Q: What does rVV10 give for LaRhAuGa₂ in P4/nmm, no. 129?
A: The DOS within ~0.2 eV of EF is 0.804 states/eV per atom.

Task: estimate the PBEsol result for GdHgGa in P63/mmc.
Answer: average volume per atom 21.9 A^3/atom